Simulation summary

formula, symmetry, case, theory, ionization energy [eV]
BaCuBiSe₃ (010) surface, P2₁/m, 6.2 Å film, PBEsol, 4.27